At the PET-OMat-S (machine-learned potential) level, Ti$_3$NbSi$_2$ in Fmm2, No. 42 shows a bulk modulus of 152 GPa. According to PET-OMat-S (machine-learned potential), In$_8$Ge$_2$Sb$_4$SeS in Amm2, No. 38 has a bulk modulus of 40 GPa. According to DFT-PBEsol, Sc$_2$NbB$_6$ in P6/mmm, No. 191 has a bulk modulus of 238 GPa. According to MACE-MPA-0 (machine-learned potential), Pt$_2$ZnSi$_2$ in C2/m, No. 12 has a bulk modulus of 149 GPa. At the DFT-r2SCAN level, YAgSnPbS$_4$ in P2/m, No. 10 shows a bulk modulus of 67 GPa. According to HISS, SnYBa2O6 in Fm-3m has a bulk modulus of 141 GPa. According to DFT (LDA), Na$_2$SnCl$_4$ in Cmmm, No. 65 has a bulk modulus of 23 GPa. According to PET-MAD-S 1.6 (machine-learned potential), HfZr2TiN4 in C2/m has a bulk modulus of 217 GPa. According to DFT-HSE06, Ta3V3RhNi in R3 has a bulk modulus of 225 GPa. At the EAM (force field) level, Au$_2$Cu$_{13}$ in P-1, No. 2 shows a bulk modulus of 181 GPa. At the DFT-PBEsol level, TaFeRhZn in F-43m shows a bulk modulus of 240 GPa. At the DFT-PBEsol level, GaAl$_4$NAs$_4$ in Cm, No. 8 shows a bulk modulus of 83 GPa.